Simulation summary

| Formula | Space group | Case | Theory | Result |
|---|---|---|---|---|
| V<sub>2</sub>GaN MAX phase | - | - | HSE06 | calculated band gap 0.00 eV |
| Ag2TlBiCl6 | R3 | - | r2SCAN | bulk modulus 27 GPa |
| Nb<sub>4</sub>MoAl | #123 | - | HISS | lowest optical phonon at the zone centre (negative if imaginary) 99.12 cm⁻¹ |
| Mg2Zn3SSe4 | R3m | - | M06-SX | calculated smallest direct gap 2.833 eV |
| CaLaIr | #107 | - | PBEsol | resistivity at 300 K 34.5 μΩ cm |
| SbAsV2O8 | P2 | - | HSE06 | calculated band gap 3.41 eV |
| AuGeAs<sub>2</sub> | #12 | +1.5% biaxial strain parallel to (010) | HSE06 | volume 20.5 Å³ per atom |
| Lu2In2Se5S | Cm | - | r2SCAN+D3(BJ) | volume 27.3 Å³ per atom |